## As7P (P1)
PET-OMat-S (machine-learned potential) results
remark: doubtful: it includes the strain energy of another functional's geometry
ΔE_mix vs. Cmce P and Cmce As: 14.46 meV atom⁻¹